DFT results

[r2SCAN] Nb10C7 in C2/m: total magnetic moment per atom = 0.00 μB/atom
[HSE06+D3] ordered Hg0.2Cd0.8S in #160: calculated direct band gap = 1.58 eV, calculated band-gap energy (incl. SOC) = 1.57 eV, density ρ = 5.48 g/cm^3, ΔE vs. competing phases = 4 meV per atom; vs experimental value: Hg0.2Cd0.8S (phase not stated): density = 5.492 g/cm³ (orthorhombic, X-ray density from lattice parameters)
[r2SCAN] V6TcRu in I4/mmm: ΔHf = -0.33 eV atom⁻¹
[revTPSS] Pd2Cu in P-3m1: total magnetic moment per atom = 0.00 μB/atom
[revTPSS] Ir2ZnB2 in #139: ΔHf = -0.23 eV atom⁻¹
[r2SCAN+U+rVV10] CaCuMg14O16 in #47, (100) facet: surface energy γ = 1.10 J/m2
[r2SCAN] SrDy3Si4 in P21/m: average vacancy-set energy = 1.73 eV
[r2SCAN] Dy5Mo(BO3)6 in #2 (remark: 4f moments left out; the magnetic order is undecided): total magnetic moment per atom = 0.10 μB/atom
[r2SCAN] rutile-type ZrO2 in P42/mnm, interstitial He: binding energy of a single interstitial He atom = -1.42 eV, relaxation volume of one He interstitial = 1.5 Å^3
[r2SCAN+U+rVV10] TiO(SeO4) in P4/n: modulus of elasticity in shear = 55 GPa, Young modulus = 131 GPa
[r2SCAN] Sc2AuIn in #123: V/N = 20.9 Å³/atom
[r2SCAN] Hf6Ge7Se7 in #139: incompressibility = 95 GPa